With LDA, we obtain for a 2D slab of hexagonal BN (boron nitride) [P-6m2] (3 layers) an electron affinity of 1.76 eV. In experiments on BN (cubic, F-43m), the electron affinity is -0.3 eV. Calculations on a sheet of WMoSe4 [Pmmn] (1 layer) with WC yield an electron affinity of 3.73 eV. Calculations on the (110) surface of orthorhombic HfGeTe4 [Cmc21] (11.5 Å film) with LDA yield an electron affinity of 4.44 eV. With RPBE, we obtain for the (001) surface of monoclinic ZrTiO4 (zirconium titanate) [P21] (5.1 Å film) an electron affinity of 1.46 eV. With PBE, we obtain for the (100) surface of ZrOSe [P4/nmm] (5.5 Å film) an electron affinity of 3.98 eV. With PBE, we obtain for the (110) surface of chalcopyrite CdGeAs2 [I-42d] (8.6 Å film) an electron affinity of 4.37 eV. With rev-vdW-DF2, we obtain for a 2D slab of orthorhombic Ge2PBr [Pmn21] (1 layer) an electron affinity of 4.46 eV. With SCAN, we obtain for a 2D slab of orthorhombic Sb2Se3 (antimony selenide) [Pnma] (2 layers) an electron affinity of 4.26 eV. Experimentally, Sb2Se3 (Pnma) has an electron affinity of 4.15 eV. Calculations on the (0001) surface of trigonal Te (tellurium) [P3121] (6.0 Å film) with HSEsol yield an electron affinity of 5.57 eV. As measured, Te (P3121) has an electron affinity of 4.6 eV. Calculations on the (010) surface of CaPbF4 [P21/m] (5.6 Å film) with PBEsol yield an electron affinity of 1.74 eV. Calculations on the (110) surface of zircon-type lutetium phosphate [I41/amd] (4.8 Å film) with PBE yield an electron affinity of 3.16 eV. Calculations on the (100) surface of monoclinic Sc3Al2N5 [C2/m] (17.6 Å film) with PBEsol yield an electron affinity of 3.21 eV.